Computed values

[r²SCAN+rVV10] In₂Te (P3̄m1, No. 164), (0001) slab, In termination above Te: workfunction = 3.8 eV
[r²SCAN+rVV10] PrSbTe (P4/nmm), (100) surface, ending in half a plane of PrSbTe over PrSbTe: workfunction = 4.2 eV
[r2SCAN meta-GGA] Ti₂Bi₂Sr₂OF₂ (I4/mmm, No. 139), (101) slab, F termination above Sr and Sr: workfunction = 1.6 eV
[r2SCAN meta-GGA] Os₂HoSi₂ (I4/mmm, No. 139), (101) slab, Ho termination above Os: workfunction = 3.2 eV
[r2SCAN meta-GGA] Ba2AgMoO6 (C2/m), (20-1) surface, ending in BaO2 over O: workfunction = 4.5 eV
[r2SCAN meta-GGA] Ga₃Ru₂Ni (Cmmm, No. 65), (110) slab, Ga termination above Ru: workfunction = 4.4 eV
[r2SCAN meta-GGA] InMn₃C (Pm3̄m, No. 221), (100) slab, MnIn termination above Mn₂C: workfunction = 4.3 eV
[r2SCAN meta-GGA] CuGeAsSe (R3m, No. 160), (101̄1) slab, half a layer of Cu termination above As: workfunction = 5.4 eV
[r2SCAN meta-GGA] C40 tantalum disilicide, (101̄1) slab, half a layer of Si termination above Si: workfunction = 4.7 eV [expt.: TaSi2 (P6222): work function 4.71 eV (298 K)]
[r2SCAN meta-GGA] Sn₃PtBa (I4mm, No. 107), (001) slab, Pt termination above 2 Sn: workfunction = 4.9 eV
[r2SCAN meta-GGA] Ni₄La₃P₄O₂ (I4/mmm, No. 139), (1013) slab, Ni₂P₂O termination above La: workfunction = 4.0 eV
[r2SCAN meta-GGA] NbAs2 (C2/m), (10-1) surface, ending in As over As and Nb: workfunction = 5.1 eV
[r2SCAN meta-GGA] La3PdAl3Ge2 (P-62m), (11-20) surface, ending in half a plane of Al over PdGe2: workfunction = 4.2 eV
[r2SCAN meta-GGA] beta-TiFeH (Pmma), (100) surface, ending in H over TiFe: workfunction = 4.6 eV
[r2SCAN meta-GGA] In₇Pt₂La (I4/mmm, No. 139), (001) slab, LaIn termination above 2 In: workfunction = 2.8 eV
[r2SCAN meta-GGA] IrSc₆Te₂ (P6̄2m, No. 189), (112̄0) slab, Sc termination above 2 Sc: workfunction = 3.0 eV